Calculated properties

Q: What does r2SCAN+U give for Na₂CaPuCl₈ [P2/m]?
A: The minimum Pu–Cl interatomic distance is 2.60 Å, the minimum Ca–Cl interatomic distance is 2.62 Å and the minimum Na–Cl interatomic distance is 2.68 Å.